Simulation summary

monoclinic zirconia, interstitial O adjacent to Zr-site Si, charge -1, spin 1/2, about C1 symmetry, nucleus: Si with 4 O at 1.63 to 1.65 Å, part of the defect, 1.63 Å from the atom with the most spin by HSE (remark: this charge is never the stable one; the isotropic part lacks core polarization) → principal ²⁹Si hyperfine value (smallest in size) 4.05 MHz, principal ²⁹Si hyperfine value (middle in size) 9.87 MHz, principal ²⁹Si hyperfine value (largest in size) 11.7 MHz
amorphous hydrogenated silicon carbide (a-SiC:H) containing 42 at.% hydrogen (Si₄₀C₄₄H₆₀ model), reaction Si-Si + HBr → Si-Br + H-Si of one molecule with one Si-Si bond, single representative site, bond length 2.39 Å, nearest neighbors 1 H, 2 C and 1 Si for the attacked Si and 2 C and 2 Si for the leaving Si, whose other bonds lie at 95°, 115° and 130° to the breaking bond by rev-vdW-DF2 on r²SCAN+rVV10 geometries (remark: the same calculation in r2SCAN+rVV10 missed its lab check on reaction energies; the glass is a bond-switching model) → reaction energy (from the free gas and the empty glass, negative if favourable) 1.23 eV
tetragonal strontium titanate, Ti-site Cd, charge -1, spin 1/2, about C1 symmetry, nucleus: Cd with 6 O at 2.14 to 2.22 Å, part of the defect, 4.38 Å from the atom with the most spin by HSE (remark: this charge is never the stable one; some of the distortion may be the host's own; the isotropic part lacks core polarization) → principal ¹¹¹Cd hyperfine value (smallest in size) 27.2 MHz, principal ¹¹¹Cd hyperfine value (middle in size) 78.3 MHz, principal ¹¹¹Cd hyperfine value (largest in size) 81.9 MHz
splitting of surface-bound H₂O₂ into 2 surface-bound OH fragments on rhodium(111) with a pre-existing chlorine coverage of 6.0 atoms per nm², periodic surface cell of 1.01 square nanometres by harmonic transition-state theory on r²SCAN+rVV10//rev-vdW-DF2 (remark: the same calculation in rev-vdW-DF2 missed its lab check on clean surfaces' barriers; the saddle has no imaginary mode on a rigid slab; any barrier to entering the layer is left out; the saddle is mainly another motion than the bond's breaking; the slab's lower magnetic state isn't used) → log10 of the reaction probability per collision from the gas (300 °C, if the layer doesn't block it) 0.0
4H-silicon carbide [P6₃mc], H at an interstitial site adjacent to a Si antisite on the C site, k-type C site, M = 0 μB (q = +1), M = 1 μB (q = 0), metastable structure at q = 0 by DD-r²SCAN (remark: one charge is never the lowest (negative U)) → mass-weighted displacement ΔQ between the charge states (+1/0) 0.94 amu^½ Å, largest displacement of an atom between the charge states (+1/0) 0.34 Å
alpha-alumina [R3̄c], Al-site Ir, charge -1, spin 1/2, about C1 symmetry, nucleus: O with 4 Al at 1.80 to 2.02 Å, 4.3 Å from the atom with the most spin by r²SCAN on HSE06 geometries (remark: the sign means little, as η is near 1) → quadrupole coupling eQVzz/h of ¹⁷O -2.11 MHz
the reactant complex of the gas-phase ligand exchange CuCl + GeH4 → CuH + GeH3Cl, singlet by r²SCAN-D4//ωB97X-D3(BJ) (remark: not checked against measurements) → enthalpy at 298 K relative to the separated reactants -118.6 kJ/mol
clean Mo(110), surface Mo atom (bonded to 10 Mo, and to O of the adsorbate; 0.1 Å above the adsorbate-free surface's top heavy atom; one of 2 alike) beside intact adsorbed SiPh(OMe)3, surface coverage 0.65 nm⁻² by r²SCAN on r²SCAN+rVV10 geometries → Bader charge of Mo (ground state) 0.17 e, Bader charge of Mo (with the core hole, counting its charge) -0.26 e
non-crystalline Ta₂O₅, reaction Ta-O + HBr → Ta-Br + H-O of one molecule with one Ta-O bond, one representative site, d(Ta–O) = 1.93 Å, ∠Ta–O–Ta = 135°, attacked Ta bound to 5 O, leaving O to 2 Ta by PBE0-D3(BJ) on r²SCAN+rVV10 geometries (remark: not checked against measurements; a learned potential made the glass; other bonds change too; the search is unsure in glasses with a metal; includes a lasting rearrangement of the glass) → energy of the molecule beside the bond before it reacts (relative to the free gas and the empty glass) 2.67 eV
GaN(0001) with 0.75 ML Cl (three per four top-layer Ga atoms), one impact of a neutral 15 eV Ar atom, normal incidence, aimed 0.1 Å from the highest atom (Cl), path passing 0.13 Å from Cl 2.1 Å above the top and 0.40 Å from Ga at the top, slab at 0 K, depth below the host's highest atom (negative above) by r²SCAN molecular dynamics (remark: one trajectory, not a mean) → depth of the projectile (at 76.6 fs) -4.25 Å, depth of the projectile (at 95.7 fs) -4.81 Å, depth of the projectile (at 115.4 fs) -5.37 Å
intermediate in the aqueous cleavage of the Ge-Ge bond of Ge(GeH3)(OH)2-GeH3 (a cluster model of germanium) by HF2⁻, 2 further explicit waters, etchant at 1 mol/L, direct path with no adduct; at this point: with the bond broken and a new group on the center by B3LYP-D4/C-PCM → Ge-Ge distance (bond to the leaving group) 4.188 Å, Ge-F distance (new bond) 1.791 Å, angle between the new bond and the bond to the leaving group 135 degrees
amorphous Ga-Zn oxide (Ga:Zn = 2:1), Ga atom (with a share of the trapped electrons; neighbours O at 1.86, 1.88 and 2.03 Å; nearest metal Ga at 2.39 Å; 1.89 Å from the defect) at an O vacancy (charge 0; the missing O was bonded to 3 Ga; nearest metals Ga at 1.4 Å, Ga at 1.9 Å, Ga at 2.7 Å, Zn at 3.2 Å and Ga at 3.5 Å) by LAK ΔSCF on r²SCAN geometries (remark: not checked against measurements; a learned potential made the glass) → core-level Ga 2p binding-energy shift (relative to its element's mean in the defect-free film) -0.68 eV